* amorphous Ga2O3, Ga atom (bonded to 5 O; 3.09 Å from the defect) at interstitial H (charge -1; as H on metal; nearest metals Ga at 1.6 Å, Ga at 2.3 Å, Ga at 2.6 Å, Ga at 2.7 Å and Ga at 3.1 Å): LAK on r2SCAN geometries (remark: such values missed their lab check; a learned potential made the glass; usually not the lowest form at this charge; includes a lasting rearrangement of the glass) ⁷¹Ga quadrupolar coupling constant C_Q 14.1 MHz
* a-InGaZnO₄ cooled at a rate of 270 × 10¹² K/s, Ga atom (bonded to 4 O; 3.24 Å from the defect) at an O vacancy (charge 0; the missing O was bonded to 2 In and 1 Zn; nearest metals Zn at 1.7 Å, In at 1.8 Å, In at 2.3 Å, Ga at 3.2 Å and Ga at 3.2 Å): LAK on r2SCAN geometries (remark: such values missed their lab check; a learned potential made the glass) ⁷¹Ga quadrupolar coupling constant C_Q 21.6 MHz
* amorphous Ga-Zn oxide (Ga:Zn = 2:1), Ga atom (bonded to 4 O; 3.49 Å from the defect) at interstitial H (charge -1; as H on metal; nearest metals Zn at 1.7 Å, Zn at 1.8 Å, Zn at 1.9 Å, Ga at 3.1 Å and Ga at 3.5 Å): LAK on r2SCAN geometries (remark: such values missed their lab check; a learned potential made the glass; usually not the lowest form at this charge; includes a lasting rearrangement of the glass) ⁷¹Ga quadrupolar coupling constant C_Q 12.3 MHz
* amorphous InGaZnO_x (In/Ga/Zn molar ratio 5/1/6), Ga atom (bonded to 5 O at 1.81 to 2.09 Å), melt-quench model no. 4, without defects: LAK on r2SCAN geometries (remark: such values missed their lab check; a learned potential made the glass) ⁷¹Ga quadrupolar coupling constant C_Q 10.6 MHz